DFT results

[DFT-LDA] Zr₄C₃N in R3̄m, No. 166: average DOS within approximately ±0.4 eV of the Fermi level = 0.172 states/eV per atom